First-principles data

We ran DFT (r2SCAN) on AgYSTe (P2₁, monoclinic) and found that its ΔHf is -1.32 eV atom⁻¹. When a Sb atom occupying a Ge lattice site in Hf₂Ge (I4/mcm, tetragonal) (sublattice concentration 1/8) is calculated with DFT-PBEsol, the DOS within ~0.4 eV of EF is 0.429 states/eV per atom.